{"formula": "tetragonal WCu2Ni", "sg": "I4/mmm, tetragonal", "xc": "SevenNet-0 (machine-learned potential)", "K0 [GPa]": 212}
{"formula": "rhombohedral Ba4N2FI", "sg": "R-3m, rhombohedral", "xc": "PBEsol", "me* [mₑ]": 0.60}